formula & symmetry & case & functional & remark & result \\
\hline
GdAgOS & P4/nmm, No. 129 & same cell size and shape as GdAgOSe & GGA-PBEsol & - & hole mass (harmonic mean over directions) 0.534 m_e; largest spin moment on one atom 6.853 μB \\
WMo$_5$Al$_2$ & P-4m2, No. 115 & - & r²SCAN & - & volume 15.2 Å³/atom \\
Sn$_3$CuNi$_2$ & R-3c, No. 167 & same cell size and shape as Sn$_3$CuAg$_2$ & GGA-PBEsol & - & bulk modulus 32 GPa \\
LaCoIr & Imma, No. 74 & at 20 gigapascals & r²SCAN+SOC & - & density of states within about 0.2 eV of the Fermi level 0.781 states/eV per atom \\
V$_2$MoTe$_6$ & C2/m, No. 12 & +1.5% strain along [100], no Poisson relaxation & optB86b-vdW & doubtful & density of states within about 0.2 eV of the Fermi level 0.433 states/eV per atom \\
CdSbO2F & P21/m & +2% uniaxial strain along [010] & SevenNet-l3i5+D3(BJ) (machine-learned potential) & - & volume 15.6 Å³/atom \\
ZrHfSe$_2$Te$_2$ & P2/m, No. 10 & -1.5% uniaxial deformation along [100] & rev-vdW-DF2 & - & energy relative to the unstrained cell 0.744 meV/atom; uniaxial stress, positive in tension -0.581 GPa \\
Sc$_3$Ge$_4$ & Cmcm, No. 63 & - & r²SCAN & - & energy of formation -0.75 eV/atom \\